First-principles data

r2SCAN+rVV10 on r2SCAN geometries predicts that an extra Cu atom in amorphous La2Si2O7 (charge +1, Fermi level at mid-gap, mean over cells' lowest sites) (remark: not checked against measurements; a learned potential made the glass; the glass settled further in some cells) has a solution energy referenced to bulk Cu of 0.62 eV and a solution energy relative to a free Cu atom of -3.51 eV.